{"formula": "tetragonal CdRb2GeS4", "sg": "I-4", "case": "on the lattice of K2CdGeS4", "xc": "LDA", "calculated smallest valence-to-conduction band gap at the same k-point [eV]": 2.225}
{"formula": "rhombohedral TlNO3", "sg": "R3m", "xc": "rMS-RPBEl", "remark": "doubtful", "hole effective mass (harmonic mean over directions) [m_0]": 4.657}
{"formula": "tetragonal AlZnTi2", "sg": "P4/mmm", "xc": "r2SCAN", "phonon-induced electrical resistivity parallel to the basal plane at 300 K [micro-ohm cm]": 22.38, "phonon contribution to the c-axis resistivity at 300 K [micro-ohm cm]": 49.21, "electron-phonon coupling constant λ": 0.409, "conduction-electron mean free path at 300 K [nm]": 4.594}
{"formula": "NiAl2", "sg": "Cmmm", "xc": "LAK", "DOS near E_F (about ±0.2 eV) [states/eV per atom]": 0.363}
{"formula": "rhombohedral KGeAs", "sg": "R3m", "xc": "PET-OMat-S (machine-learned potential)", "K_0 [GPa]": 29}
{"formula": "tetragonal Sc4Y3LaSb4", "sg": "I4mm", "xc": "SevenNet-l3i5 (machine-learned potential)", "v_t (polycrystal) [km s⁻¹]": 2.166, "θ_D from elastic constants [K]": 242.0}
{"formula": "tetragonal GaInB2N4", "sg": "I-42m", "case": "-0.8% biaxial strain in the (110) plane", "xc": "r2SCAN", "frequency of the lowest Γ-point optical mode (negative values denote imaginary frequencies) [cm-1]": 212.2, "average κ_L at 300 K [W/mK]": 31.26, "κ_L (⊥ c, 300 K) [W/mK]": 30.95, "c-axis phonon thermal conductivity κ_ph at T = 300 K [W/mK]": 31.88, "isotopically pure lattice thermal conductivity κ_pure at 300 K, averaged over x, y and z [W/mK]": 31.70}
{"formula": "orthorhombic ScGdO3", "case": "+3% uniaxial strain along [100], other dimensions held", "xc": "B1WC", "calculated electronic band gap [eV]": 5.6}
{"formula": "Ca3Sb2S4Te2", "sg": "R-3m", "xc": "LDA", "hole effective mass (harmonic mean over directions) [m_0]": 0.757}
{"formula": "tetragonal Ni3CuMo2Ti6", "sg": "I4mm", "xc": "PBEsol", "atomic volume [Å³/atom]": 14}
{"formula": "orthorhombic HfSi2GeO8", "sg": "Cmm2", "case": "at 4.5 GPa", "xc": "PBEsol", "ε_∞ (isotropic average)": 4.198, "long-wavelength refractive index n_∞ averaged over polarisation directions": 2.049}
{"formula": "Cd2InBi", "sg": "P4/mmm", "xc": "LDA", "atomic volume [Å³/atom]": 24}
{"formula": "Ca2S5O", "sg": "C2", "xc": "LDA", "remark": "doubtful: the cell and its end members may not have kept one structure", "excess enthalpy over a mechanical mixture of Aea2 CaO3 and Aea2 CaS3 [meV atom⁻¹]": 79.31}
{"formula": "TiPtSi", "sg": "F-43m", "case": "+3% biaxial strain in the (110) plane", "xc": "HSE06", "calculated electronic band gap [eV]": 1.3}
{"formula": "tetragonal Al3PSb2", "sg": "I-4m2", "case": "+0.5% biaxial strain in the (110) plane", "xc": "PBEsol", "frequency of the lowest Γ-point optical mode (negative values denote imaginary frequencies) [cm-1]": 58.23, "average κ_L at 300 K [W/mK]": 22.55, "κ_L (⊥ c, 300 K) [W/mK]": 25.20, "isotopically pure lattice thermal conductivity κ_pure at 300 K, averaged over x, y and z [W/mK]": 22.88}
{"formula": "cubic AlLaF6", "sg": "Fm-3m", "xc": "DD-RSH-CAM", "calculated smallest valence-to-conduction band gap at the same k-point [eV]": 14.08}
{"formula": "tetragonal Ni3Ti5", "sg": "P4/mmm", "xc": "HSE06", "atomic volume [Å³/atom]": 14}
{"formula": "MgCu2GeSeTe3", "sg": "Cm", "xc": "PET-MAD-S 1.6+D3(BJ) (machine-learned potential)", "frequency of the lowest Γ-point optical mode (negative values denote imaginary frequencies) [cm-1]": 51.77}
{"formula": "triclinic Sn2Ti2Te3SSe4", "sg": "P1", "case": "+2.4% shear strain between [010] and [001]", "xc": "r2SCAN", "ΔE vs. the undeformed cell [meV atom⁻¹]": 0.622, "shearing stress [GPa]": 0.250}
{"formula": "HfTiGaC", "sg": "P-3m1", "xc": "HSE06", "remark": "doubtful: it includes the strain energy of another functional's geometry", "heat of formation [eV atom⁻¹]": -0.8}
{"formula": "Zn4SeS2Te", "sg": "I-4", "case": "-1% biaxial strain in the (100) plane", "xc": "PET-MAD-S 1.6 (machine-learned potential)", "atomic volume [Å³/atom]": 22}
{"formula": "chalcopyrite MgSiAs2", "xc": "PET-OMat-S+D3(BJ) (machine-learned potential)", "atomic volume [Å³/atom]": 23}
{"formula": "tetragonal Hf2CaSrN4", "sg": "P4mm", "case": "+0.8% biaxial strain in the (001) plane", "xc": "PET-OMAD-S (machine-learned potential)", "atomic volume [Å³/atom]": 16}
{"formula": "tetragonal Cu2Ta", "sg": "I4/mmm", "xc": "PBEsol", "phonon-induced electrical resistivity parallel to the basal plane at 300 K [micro-ohm cm]": 14.80, "phonon contribution to the c-axis resistivity at 300 K [micro-ohm cm]": 22.88, "electron-phonon coupling constant λ": 0.806, "conduction-electron mean free path at 300 K [nm]": 3.971}
{"formula": "Mg2PN3", "sg": "Cmc21", "xc": "rev-vdW-DF2", "calculated smallest valence-to-conduction band gap at the same k-point [eV]": 4.446}
{"formula": "tetragonal Ga2ZnGeN4", "sg": "I-42m", "case": "+4.5% biaxial strain in the (001) plane, other dimensions held", "xc": "PBEsol", "ΔE vs. the undeformed cell [meV atom⁻¹]": 52.08, "average in-plane stress (σ_xx + σ_yy)/2 (tensile > 0) [GPa]": 15.03}
{"formula": "tetragonal Lu2GeMoO8", "sg": "I-4", "xc": "r2SCAN", "remark": "doubtful", "hole effective mass (harmonic mean over directions) [m_0]": 4.092}
{"formula": "monoclinic Ga2AgNaS2Te2", "sg": "C2", "xc": "PBEsol", "hole effective mass (harmonic mean over directions) [m_0]": 0.298}
{"formula": "monoclinic Ga2La2TeSe3", "sg": "Pm", "xc": "PBEsol", "v_t (polycrystal) [km s⁻¹]": 2.444, "θ_D from elastic constants [K]": 276.6}
{"formula": "trigonal Sn3S2Se4", "sg": "P3m1", "xc": "optB88-vdW", "remark": "doubtful: it includes the strain energy of another functional's geometry", "heat of formation [eV atom⁻¹]": -0.4}
{"formula": "trigonal MoHf3Se5Te3", "sg": "P3m1", "xc": "MS2", "DOS near E_F (about ±0.4 eV) [states/eV per atom]": 0.389}
{"formula": "ScIrPdIn", "sg": "I-4m2", "xc": "PBEsol", "frequency of the lowest Γ-point optical mode (negative values denote imaginary frequencies) [cm-1]": 111.9}